DFT results

Mg$_2$CdZn$_3$O$_6$ (space group R3); PBEsol; energy of mixing from MgZnO2 and CdZnO2 in the P3m1 structure: -5.098 meV/atom